We ran ωB97M-V/SMD//B3LYP-D4 on the aqueous cleavage of the Ge-N bond of GeF3-NHGe(OH)3 (a cluster model of the oxidised surface of a nitride of Ge) by H2O2 (keeping its O-O bond) (3 further explicit waters, etchant at 1 mol/L, associative path) (remark: this method missed its lab check) and found that its Gibbs energy of the reactant complex relative to the separated reactants (25 °C) is 22.0 kJ/mol, its Gibbs energy of the first transition state relative to the separated reactants (Ge-O forms, 25 °C) is 31.1 kJ/mol, its Gibbs energy of the first intermediate relative to the separated reactants (adduct, 25 °C) is 2.5 kJ/mol, its Gibbs energy of the second intermediate relative to the separated reactants (adduct, 25 °C) is -3.0 kJ/mol, its Gibbs energy of the third transition state relative to the separated reactants (2 H transfers, 25 °C) is 9.4 kJ/mol and its Gibbs energy of the third intermediate relative to the separated reactants (adduct, 25 °C) is -25.5 kJ/mol.
We ran dielectric-dependent r²SCAN hybrid on r²SCAN geometries on Hf on Si's site at the 90° Shockley partial in silicon (Si) (space group Fd-3m) (Burgers vector 1/6⟨112⟩, line along ⟨110⟩, glide plane (111), core structure: glide set, with the double-period reconstruction, one defect per 15.4 Å of line) (remark: the same calculation in r2SCAN missed its lab check) and found that its binding energy to the dislocation (positive if they attract, charge 0) is 1.17 eV.